Computed values

## ordered SrTe0.5Se2.5 (space group P21212)
r2SCAN+rVV10 results
distance to the next valence band: 0.00 eV

## Al2HgTe3Se (space group P1)
r2SCAN+rVV10 results
distance to the next valence band: 0.02 eV